First-principles data

r²SCAN+rVV10 with independent particles and HSE06's gap, where absorption reaches 1 per μm run on MgCdI4 (space group No. 8), gap: HSE06, wavelength: 589, thickness: 500 (remark: by direct transitions alone, 0.39 eV above the indirect gap) finished: photon energy at which absorption reaches 1 per μm = 3.78 eV
r²SCAN+U with independent particles and HSE06's gap, where absorption reaches 1 per μm run on Ti2SiO5 (space group No. 141), gap: HSE06, wavelength: 589, thickness: 500 finished: photon energy at which absorption reaches 1 per μm = 2.60 eV